Computed values

rhombohedral SrNi2RuGa4 intermetallic (R-3m) / DFT-r2SCAN / bulk modulus B: 88 GPa
tetragonal Ca3PdAg2 intermetallic (P4/mmm) / DFT-r2SCAN / bulk modulus B: 46 GPa
tetragonal La2Ag3ZnGa4 intermetallic (P-4m2) / DFT-r2SCAN / bulk modulus B: 82 GPa
trigonal Cd2Os(CN)6 (P-31m) / DFT-r2SCAN / bulk modulus B: 65 GPa
monoclinic Y3IrSn3 intermetallic (C2/m) / DFT-r2SCAN / bulk modulus B: 85 GPa
tetragonal Ba5MgZn4 intermetallic (P4/mmm) / DFT-r2SCAN / bulk modulus B: 21 GPa
Ag6CrSiO8 (I41/amd) / DFT-r2SCAN / bulk modulus B: 82 GPa
hexagonal TmCuIn intermetallic (P-62m) / DFT-r2SCAN / bulk modulus B: 88 GPa
monoclinic IrGe2 (iridium germanide) (C2/m) / DFT-r2SCAN / bulk modulus B: 162 GPa
monoclinic LaTa3O9 (lanthanum tantalum oxide) (P2_1/m) / DFT-r2SCAN / bulk modulus B: 139 GPa
CaLa2Se3 (P-3m1) / r²SCAN+rVV10 / bulk modulus B: 66 GPa
Sc2TiInN (P4/mmm) / DFT-r2SCAN / bulk modulus B: 122 GPa
orthorhombic Y6Cu2Al intermetallic (Immm) / DFT-r2SCAN / bulk modulus B: 56 GPa
rhombohedral Sc2MgAu4In intermetallic (R-3m) / DFT-r2SCAN / bulk modulus B: 110 GPa
orthorhombic Y2Ir2Zn intermetallic (Immm) / DFT-r2SCAN / bulk modulus B: 129 GPa
rhombohedral SrPtZnAl intermetallic (R3m) / DFT-r2SCAN / bulk modulus B: 68 GPa